Computed values

When the gas-phase dissociative electron attachment e⁻ + SbHBr → SbBr + H⁻ is calculated with CCSD(T)//ωB97X-D3(BJ) (remark: not checked against measurements), the thermochemical threshold energy at 0 K is 1.75 eV. We ran ωB97M-V//ωB97X-D3(BJ) on the neutral Cl-loss channel leading to rearranged SnCl2(OAc)⁻ in gas-phase DEA to SnCl3(OAc) (remark: not checked against measurements) and found that its thermochemical threshold energy at 0 K is -0.28 eV. We ran ωB97M-V//ωB97X-D3(BJ) on the gas-phase dissociative electron attachment e⁻ + Ir(Me-amd)(cod) → Ir(cod) + Me-amd⁻ (Me-amd: N,N'-dimethylacetamidinato, cod: 1,5-cyclooctadiene) (remark: not checked against measurements) and found that its thermochemical threshold energy at 0 K is 3.15 eV. We ran CCSD(T)//ωB97X-D3(BJ) on the gas-phase dissociative electron attachment e⁻ + Ru(PMe3) → Ru⁻ + PMe3 (remark: not checked against measurements; an atom's spin-orbit lowering may be too small) and found that its thermochemical threshold energy at 0 K is 0.59 eV. We ran B2GP-PLYP-D3(BJ)//ωB97X-D3(BJ) on the gas-phase dissociative ionization e⁻ + AsCl2(NHtBu) → AsCl2⁺ + NHtBu + 2 e⁻ (remark: not checked against measurements) and found that its thermochemical threshold energy at 0 K is 11.46 eV. When H atom elimination from SnH3Cl upon gas-phase electron capture to leave the SnH2Cl⁻ anion is calculated with PBE0-D3(BJ)//ωB97X-D3(BJ) (remark: not checked against measurements), the thermochemical threshold energy at 0 K is 0.54 eV. We ran ωB97M-V//ωB97X-D3(BJ) on the gas-phase dissociative electron attachment e⁻ + Ru(allyl)(cod) → Ru(cod)⁻ + allyl (cod: 1,5-cyclooctadiene) (remark: not checked against measurements) and found that its thermochemical threshold energy at 0 K is 2.79 eV. When the gas-phase dissociative ionization e⁻ + Hguan → (CH3)2CHNHC(N(CH3)2)NC(CH3)2⁺ + H + 2 e⁻ (parent molecule: N,N'-diisopropyl-N'',N''-dimethylguanidine) is calculated with r2SCAN-D4//ωB97X-D3(BJ), the thermochemical threshold energy at 0 K is 7.85 eV.